Within r2SCAN, RaAu₂Br₆ (Immm) (at the lattice parameters of RaAu₂Cl₆) is found to have a lowest optical-branch frequency at the BZ center (negative for an imaginary mode) of -35.07 1/cm.
Within SOGGA11, AuGaTe₂ (I-42d) is found to have a lowest optical-branch frequency at the BZ center (negative for an imaginary mode) of 28.20 1/cm.
Within r2SCAN, ordered Sn₀.₂₅Si₀.₇₅ (P-6m2) is found to have a lowest optical-branch frequency at the BZ center (negative for an imaginary mode) of 52.59 1/cm, a Tr(κ_L)/3 at 300 K of 45.40 W/m-K, an in-plane (⊥ c) lattice thermal conductivity at 300 K of 55.28 W/m-K, a c-axis component of the lattice thermal conductivity tensor at 300 K of 25.62 W/m-K and a Tr(κ_L)/3 at 300 K with zero isotopic mass variance of 50.76 W/m-K.
Cr₆PdPtN₂ (Fm-3m) (shear strain of +6.75% between the [001] and [110] directions) was studied in r2SCAN (remark: doubtful), where its lowest optical-branch frequency at the BZ center (negative for an imaginary mode) equals 70.07 1/cm.
TaMoGa (I4mm) was studied in PET-OMat-S (machine-learned potential), where its lowest optical-branch frequency at the BZ center (negative for an imaginary mode) equals 164.3 1/cm.
Within r2SCAN, YSi2TaS8 (I-4m2) is found to have a lowest optical-branch frequency at the BZ center (negative for an imaginary mode) of -65.56 1/cm, a mean clamped-ion dielectric constant of 8.295 and a polarization-averaged long-wavelength refractive index of 2.880.
Within vdW-DF3-opt1, Sc₂RuPt (P4/mmm) is found to have a lowest optical-branch frequency at the BZ center (negative for an imaginary mode) of 124.5 1/cm.
ScAg₂GaS₄ (I-4) was studied in r2SCAN, where its lowest optical-branch frequency at the BZ center (negative for an imaginary mode) equals 32.81 1/cm.
Within r2SCAN, RbFeF₆ (R-3m) is found to have a lowest optical-branch frequency at the BZ center (negative for an imaginary mode) of -40.40 1/cm.
CaIn2O4 (Fd-3m) was studied in LDA, where its lowest optical-branch frequency at the BZ center (negative for an imaginary mode) equals 87.13 1/cm.
Cu₃ZnGa₂ (P4/mmm) (at the lattice parameters of Ir₃ZnGa₂) was studied in PBEsol, where its lowest optical-branch frequency at the BZ center (negative for an imaginary mode) equals 64.60 1/cm.
Mg₂Ga₂S₂Se₃ (P-3m1) was studied in HSE06+D3, where its lowest optical-branch frequency at the BZ center (negative for an imaginary mode) equals 30.41 1/cm.